Crystal, Space group, System, Functional, Remark, Result, experiment
TiWRu2, P4/mmm, -, PET-OMat-S (machine-learned potential), -, elastic stiffness coefficient c44 121.0 GPa, -
Be2PI, P3m1, -, PET-OMat-S+D3(BJ) (machine-learned potential), -, elastic stiffness coefficient c44 5.88 GPa; Poisson's ratio νH in the Hill approximation 0.294, -
Mg3Ag2Se4, P-43m, -, GGA-PBEsol, -, elastic stiffness coefficient c44 13.59 GPa; Poisson's ratio νH in the Hill approximation 0.388; aggregate compressional wave velocity VP 3.853 km/s; transverse acoustic velocity vT in polycrystalline form 1.648 km/s; ΘD (elastic) 190.1 K, -
Ta3W3N4, P4mm, -, MACE-MPA-0 (machine-learned potential), -, elastic stiffness coefficient c44 72.19 GPa; Poisson's ratio νH in the Hill approximation 0.352; aggregate compressional wave velocity VP 5.105 km/s; transverse acoustic velocity vT in polycrystalline form 2.437 km/s; ΘD (elastic) 359.5 K, -
MnFe2Ni3, P4/mmm, -, MEAM (force field), -, elastic stiffness coefficient c44 75.95 GPa; Poisson's ratio νH in the Hill approximation 0.326; aggregate compressional wave velocity VP 5.668 km/s; transverse acoustic velocity vT in polycrystalline form 2.880 km/s; ΘD (elastic) 424.9 K, -
BiSc2InN4, P4/mmm, -, SevenNet-0 (machine-learned potential), -, elastic stiffness coefficient c44 66.12 GPa, -
Ga2AlP2Sb, P3m1, -, MACE-MPA-0 (machine-learned potential), -, elastic stiffness coefficient c44 30.75 GPa; Poisson's ratio νH in the Hill approximation 0.292; Vickers hardness predicted by an empirical model 4.889 GPa; aggregate compressional wave velocity VP 5.191 km/s; transverse acoustic velocity vT in polycrystalline form 2.812 km/s; ΘD (elastic) 325.4 K, -
HfTi3Nb2N6, P3m1, -, MACE-MPA-0 (machine-learned potential), -, elastic stiffness coefficient c44 170.1 GPa, -
YGaO3, P6_3cm, at the lattice parameters of ScGaO3, SevenNet-l3i5 (machine-learned potential), -, elastic stiffness coefficient c44 90.94 GPa; Poisson's ratio νH in the Hill approximation 0.376; aggregate compressional wave velocity VP 7.398 km/s; transverse acoustic velocity vT in polycrystalline form 3.300 km/s; ΘD (elastic) 495.0 K, -
Cd5Se4Te, I-4m2, -, PET-OMAD-S (machine-learned potential), -, elastic stiffness coefficient c44 20.61 GPa; Poisson's ratio νH in the Hill approximation 0.366; aggregate compressional wave velocity VP 3.457 km/s; transverse acoustic velocity vT in polycrystalline form 1.588 km/s; ΘD (elastic) 172.8 K, -
Li2PbWO6, P4/m, -, PET-MAD-S 1.6 (machine-learned potential), -, elastic stiffness coefficient c44 33.39 GPa, -
Hf2Zr3CN4, I4mm, -, PET-OMat-S (machine-learned potential), -, elastic stiffness coefficient c44 118.7 GPa; Poisson's ratio νH in the Hill approximation 0.246; aggregate compressional wave velocity VP 6.695 km/s; transverse acoustic velocity vT in polycrystalline form 3.884 km/s; ΘD (elastic) 558.5 K, -
In4PAs3, P3m1, -, GFN1-xTB (tight binding), -, elastic stiffness coefficient c44 12.53 GPa; Poisson's ratio νH in the Hill approximation 0.365; Vickers hardness predicted by an empirical model 2.527 GPa; aggregate compressional wave velocity VP 3.829 km/s; transverse acoustic velocity vT in polycrystalline form 1.766 km/s; ΘD (elastic) 195.8 K, -
CdHg4S5, I-4m2, -, MACE-MPA-0+D3(BJ) (machine-learned potential), -, elastic stiffness coefficient c44 22.06 GPa; Poisson's ratio νH in the Hill approximation 0.393; aggregate compressional wave velocity VP 3.248 km/s; transverse acoustic velocity vT in polycrystalline form 1.362 km/s; ΘD (elastic) 154.9 K, -
ReNiP, P-62m, -, PET-OMat-S (machine-learned potential), -, elastic stiffness coefficient c44 81.32 GPa; Poisson's ratio νH in the Hill approximation 0.326; aggregate compressional wave velocity VP 5.555 km/s; transverse acoustic velocity vT in polycrystalline form 2.824 km/s; ΘD (elastic) 410.9 K, -
Te2MoO9, P-3m1, -, MACE-MPA-0 (machine-learned potential), -, elastic stiffness coefficient c44 160.3 GPa; Poisson's ratio νH in the Hill approximation 0.235; aggregate compressional wave velocity VP 7.792 km/s; transverse acoustic velocity vT in polycrystalline form 4.588 km/s; ΘD (elastic) 627.5 K, -
Cs2AgSbI6, P4/mmm, -, GGA-PBE, doubtful, elastic stiffness coefficient c44 4.78 GPa; Poisson's ratio νH in the Hill approximation 0.296; aggregate compressional wave velocity VP 2.193 km/s; transverse acoustic velocity vT in polycrystalline form 1.180 km/s; ΘD (elastic) 109.8 K, -
TiHfC2, P63mc, -, PET-OMat-S (machine-learned potential), -, elastic stiffness coefficient c44 96.87 GPa; Poisson's ratio νH in the Hill approximation 0.374, -
Ge2SSe, R-3m, -, GGA-PBE, -, elastic stiffness coefficient c44 61.94 GPa; Poisson's ratio νH in the Hill approximation 0.197; aggregate compressional wave velocity VP 4.948 km/s; transverse acoustic velocity vT in polycrystalline form 3.039 km/s; ΘD (elastic) 360.0 K, -
CsAu3SbCl, P3m1, -, PET-MAD-S 1.6+D3(BJ) (machine-learned potential), doubtful: it relaxed to a cell whose proportions differ from the given one's by over 8%, elastic stiffness coefficient c44 8.63 GPa, -
SrZrPd4Si4, P4mm, -, MACE-MPA-0 (machine-learned potential), -, elastic stiffness coefficient c44 37.76 GPa; Poisson's ratio νH in the Hill approximation 0.373; aggregate compressional wave velocity VP 4.831 km/s; transverse acoustic velocity vT in polycrystalline form 2.177 km/s; ΘD (elastic) 281.6 K, -
SnGeS2, P4/mmm, -, DFT-LDA, doubtful, elastic stiffness coefficient c44 21.05 GPa; Poisson's ratio νH in the Hill approximation 0.278; aggregate compressional wave velocity VP 4.846 km/s; transverse acoustic velocity vT in polycrystalline form 2.689 km/s; ΘD (elastic) 322.7 K, -
fluorite-type lutetium dihydride, Fm-3m, -, rev-vdW-DF2, -, elastic stiffness coefficient c44 81.49 GPa; Poisson's ratio νH in the Hill approximation 0.233; aggregate compressional wave velocity VP 4.398 km/s; transverse acoustic velocity vT in polycrystalline form 2.594 km/s; ΘD (elastic) 393.8 K, Debye temperature 361 K
TaNbN2, P-6, -, SevenNet-0 (machine-learned potential), -, elastic stiffness coefficient c44 107.2 GPa, -